We ran the study of a defect in HSE06 (with r2SCAN+rVV10's lattice and size correction) on a Se interstitial defect in NbS₃-I and found that its defect acceptor charge transition level (CTL) relative to E_V from the HSE06 hybrid functional is 1.02 eV and its HSE06 trap depth of the deepest defect level, relative to the nearest band edge is 0.11 eV. We ran the study of a defect in HSE06 (with r2SCAN+rVV10's lattice and size correction) on a Fe dopant on a Mo site in trigonal MoSeS (space group P3̄m1) and found that its defect acceptor charge transition level (CTL) relative to E_V from the HSE06 hybrid functional is 0.56 eV and its HSE06 trap depth of the deepest defect level, relative to the nearest band edge is 0.56 eV. When a H interstitial defect in monoclinic strontium lanthanum bismuth oxide (Sr₂LaBiO₆) (space group P2₁/c) is calculated with the study of a defect in HSE06 (with r2SCAN+rVV10's lattice and size correction), the defect acceptor charge transition level (CTL) relative to E_V from the HSE06 hybrid functional is 2.59 eV, the HSE06 trap depth of the deepest defect level, relative to the nearest band edge is 1.08 eV, the interstitial H donor level below the CBM (HSE06) is 1.08 eV and the HSE06 defect formation energy of interstitial hydrogen in the +1 charge state (Fermi level at the VBM, H₂ gas reservoir) is -2.08 eV. When a Na dopant on a Mg site in cubic Mg₃SbN (space group Pm3̄m) is calculated with a hydrogen-like model (on r2SCAN's band mass) (remark: a hydrogen-like estimate), the defect acceptor charge transition level (CTL) relative to E_V from the HSE06 hybrid functional is 0.01 eV and the HSE06 trap depth of the deepest defect level, relative to the nearest band edge is 0.01 eV.